DFT results

According to PET-OMat-S+D3(BJ) (machine-learned potential), intermetallic LuNiBi (F-43m, no. 216) (on the lattice of LuNiSb) has a compression modulus of 122 GPa. At the HSEsol level, SbNbO4 (Cmmm, no. 65) (at 8 GPa) (remark: doubtful: the step to a band edge, which was taken from another method's bands, may not hold here) shows a theoretical bandgap energy of 0.60 eV. Experimentally, SbNbO4 (Pna21) at ambient pressure has a band gap of 3.1 eV (powder). At the PET-OMat-S (machine-learned potential) level, the cobalt hafnium silicide Co2HfSi2 (I4/mmm, no. 139) (+2.4% biaxial strain in the (001) plane) shows an E_strain of 15.09 meV per atom and a direction-averaged in-plane stress σ_ip (positive for tension) of 7.098 GPa. According to MACE-MPA-0 (machine-learned potential), the sodium lithium copper selenide NaLiCu2Se2 (P4mm, no. 99) has a lowest Γ-point phonon frequency excluding acoustic modes (imaginary reported as negative) of 66.64 1/cm. At the revPBE level, β1-trinickel silicide (remark: doubtful) shows a near-Fermi-level density of states (DOS, window half-width ≈ 0.2 eV) of 0.464 states/eV per atom. According to PBE, a 2D sheet of niobium selenide Nb3Se4 (on the lattice of Bi3Se4) has a mean nearest-neighbor separation of 2.681 Å, a thickness excluding van der Waals radii of 5.702 Å and a Nb-site bond length averaged over the 6 nearest neighbours of 2.681 Å. At the PBEsol level, the hafnium zirconium titanium oxide HfZrTi2O8 (Pm, no. 6) (-0.75% uniaxial strain along [010]) (remark: doubtful) shows a conduction-band effective mass of 1.85 m_0. At the LDA level, the beryllium tantalum vanadium carbide Be2TaVC2 (P-6m2, no. 187) (remark: doubtful: it includes the strain energy of another functional's geometry) shows a formation energy from the elements of -0.25 eV per atom. According to PET-OMAD-S (machine-learned potential), the zirconium titanium nitride ZrTi4N5 (Immm, no. 71) (+1% biaxial strain in the (001) plane) has a volume of 10.0 Å³ per atom. At the PBE level, the hafnium vanadium silicide HfVSi2 (R-3m, no. 166) (remark: doubtful: it includes the strain energy of another functional's geometry) shows a formation energy from the elements of -0.35 eV per atom. At the GLLB-SC level, a 2D sheet of tungsten molybdenum selenide WMoSe4 shows a theoretical E_g^dir of 2.149 eV. At the PBE level, α-trisilicon tetranitride (+1.5% biaxial strain in the (0001) plane, other dimensions held) shows a conduction-band effective mass of 0.58 m_0. As measured, Si3N4 (amorphous) has an electron mass of 0.5 m_e (film, approximate value). At the HSE06@PBE level, BiSrO2I (Cmcm, no. 63) (-1.5% uniaxial strain along [100], other dimensions held) shows a theoretical E_g^dir of 4.291 eV. At the PBE level, intermetallic TaTi2Co8Ni (Pmm2, no. 25) shows a near-Fermi-level density of states (DOS, window half-width ≈ 0.4 eV) of 0.972 states/eV per atom, an electron spin polarization in an energy window around E_F of -56.42 % and a largest atomic spin magnetic moment of 1.126 μ_B. At the r2SCAN level, ZnMgSSe (P3m1, no. 156) shows a theoretical E_g^dir of 2.322 eV. At the MACE-MPA-0 (machine-learned potential) level, intermetallic TaNbCo3Cu3 (P-6m2, no. 187) shows a volume of 12.6 Å³ per atom.